{"compound": "WTiC2", "space_group": "R-3m, No. 166", "system": "neutral W_Ti defect, cell size N_atoms = 28", "method": "LDA", "density of states within about 0.4 eV of the Fermi level [states/eV per atom]": 0.356}
{"compound": "CSi7", "space_group": "R3, No. 146", "system": "Sb_Si defect (site 2 of 3), substituted fraction x = 1/28", "method": "GFN1-xTB (tight binding)", "density of states within about 0.4 eV of the Fermi level [states/eV per atom]": 0.250}
{"compound": "In2NAs", "space_group": "R3m, No. 160", "system": "neutral As_i defect, 28 atoms per supercell, pure elements as reference", "method": "PET-OMAD-S (machine-learned potential)", "formation energy [eV]": 1.4}
{"compound": "Ga2AlNAs2", "space_group": "Imm2", "system": "(010) surface, 5.7 Å film", "method": "PBE", "surface energy [J/m2]": 0.6}
{"compound": "BaSrHfZrO6", "space_group": "F-43m, No. 216", "method": "PBE", "volume [Å³/atom]": 15}
{"compound": "GaAl7N6P2", "space_group": "P1, No. 1", "system": "neutral V_N defect (site 5 of 6), cell size N_atoms = 32", "method": "PBE", "mean outward shift of the defect site's first shell of neighbours [Å]": -0.057, "largest shift of a host atom [Å]": 0.302}
{"compound": "boron nitride", "space_group": "P-6m2, No. 187", "system": "freestanding sheet, thickness of 2 layers", "method": "PBEsol", "remark": "doubtful", "ionization energy [eV]": 5.9}
{"compound": "GaAlPSb", "space_group": "R3m, No. 160", "method": "PET-MAD-S 1.6 (machine-learned potential)", "formation energy [eV/atom]": -0.4}
{"compound": "anatase hafnium(IV) oxide", "space_group": "I4_1/amd, No. 141", "system": "Pd_Hf defect, substituted fraction x = 1/10", "method": "HSE06@PBE", "calculated gap between filled and empty levels [eV]": 3.338}
{"compound": "dicalcium cuprate", "space_group": "Immm, No. 71", "system": "(001) slab, thickness t = 18.1 Å", "method": "PBEsol", "surface energy [J/m2]": 0.9}
{"compound": "HfNi4As2", "space_group": "P42/mnm", "system": "(001) surface, 9.4 Å film", "method": "revPBE", "density of states within about 0.2 eV of the Fermi level [states/eV per atom]": 0.824}
{"compound": "GaP", "space_group": "R-3m", "system": "(0001) surface, 12.9 Å film", "method": "LDA", "remark": "doubtful: it includes the strain energy of another functional's geometry", "surface energy [J/m2]": 1.6, "measured": "GaP (zinc-blende, F-43m): surface energy = 1.9 J/m² ((110) face)"}
{"compound": "Si2GeN4", "space_group": "P21/m", "method": "PBEsol", "calculated band gap [eV]": 3.6}
{"compound": "ZrCuSiAs", "space_group": "P4/nmm, No. 129", "system": "neutral Cu_As defect, cell size N_atoms = 32", "method": "PBEsol", "density of states within about 0.4 eV of the Fermi level [states/eV per atom]": 0.239}
{"compound": "Cs2MnH5F", "space_group": "I4mm, No. 107", "method": "revPBE", "largest spin moment on one atom [μB]": 2.880}
{"compound": "TaWC", "space_group": "P3m1", "method": "PBEsol", "density of states within about 0.4 eV of the Fermi level [states/eV per atom]": 0.342}
{"compound": "SbVSe4", "space_group": "Imma, No. 74", "system": "(110) slab, thickness t = 7.7 Å", "method": "PBEsol", "mean distance to the nearest neighbour [Å]": 2.437, "distance between the film's outermost nuclei [Å]": 5.515, "shortest distance between two atoms [Å]": 2.334}
{"compound": "Zr4PtPd3Si4", "space_group": "Pm, No. 6", "method": "HSE06", "calculated band gap [eV]": 0.0}
{"compound": "SbSe3", "space_group": "P4/mmm, No. 123", "system": "(100) slab, thickness t = 5.8 Å", "method": "r2SCAN", "remark": "doubtful", "density of states within about 0.2 eV of the Fermi level [states/eV per atom]": 0.426}
{"compound": "CsBr", "space_group": "I4/mmm", "system": "neutral Cs vacancy, under -1.5% of biaxial strain in the (001) plane, 32-atom cell, Br-rich", "method": "PBE", "formation energy [eV]": 0.9}
{"compound": "InGaPAs", "space_group": "Cm, No. 8", "system": "(010) slab, thickness t = 6.2 Å", "method": "HSE06@PBE", "calculated smallest direct gap [eV]": 1.682}
{"compound": "copper indium disulfide", "space_group": "P3m1, No. 156", "system": "(11-20) slab, thickness t = 3.9 Å", "method": "PBE", "ionization energy [eV]": 5.2, "measured": "CuInS2 (I-42d): ionisation energy = 5.05 eV"}
{"compound": "SnSiO4", "space_group": "P2_1, No. 4", "method": "rSCAN", "remark": "doubtful: it includes the strain energy of another functional's geometry", "formation energy [eV/atom]": -2.2}
{"compound": "NiSi", "space_group": "Pmmn", "system": "(110) surface, 8.9 Å film", "method": "WC", "remark": "doubtful: it includes the strain energy of another functional's geometry", "surface energy [J/m2]": 1.2}